Calculated properties

## (101) face of alpha-cristobalite SiO2 carrying 4.9 hydroxyls per square nanometre as single silanols, surface O atom (bonded to H, and to Ge of the adsorbate; accepting an H bond from O, donating an H bond to O; 1.4 Å above the adsorbate-free surface's top heavy atom) beside reacted GeF4 (split into F3GeHO (with OH from the slab, with no bond to the surface) and F (on Si)), coverage 0.61 per nm²
r2SCAN+rVV10 results
remark: other products may be lower
interatomic distance between bonded O and H atoms: 0.98 Å
surface–adsorbate O–Ge bond length: 1.73 Å
hydrogen-bond distance from the donated H to the O acceptor: 1.79 Å
accepted H-bond length (H···acceptor, O donor): 1.85 Å